Computed values

1. orthorhombic HfO2 [Pca21], F-N pair (FO–NO), charge +1, spin 1/2, on the O site with 3 Hf at a mean 2.10 Å and the O site with 3 Hf at a mean 2.10 Å, about C1 symmetry, nucleus: Hf with 5 O at 2.03 to 2.20 Å, 1 N at 2.16 Å and 1 F at 2.34 Å, 2.16 Å from the atom with the most spin: HSE06 hybrid DFT (remark: the electron may be partly the host's own; the isotropic part lacks core polarization) ¹⁷⁷Hf Fermi contact hyperfine interaction -17.0 MHz, ¹⁷⁷Hf anisotropic hyperfine parameter b (A∥ = a + 2b) -0.76 MHz